Simulation summary

an O vacancy near the interface of SiO2 on Si0.5Ge0.5(001) strained to Si, 2.7 Å into the amorphous SiO2 from interface 1, at a site bonded to 2 Si by TASK (remark: one site in one model; one charge is only metastable; not converged with the cell's size; the same calculation in HSE06 missed its lab check) => energy of the +2/+1 transition level relative to the valence-band edge of Si0.5Ge0.5 -1.24 eV, energy of the +2/0 transition level relative to the valence-band edge of Si0.5Ge0.5 -2.34 eV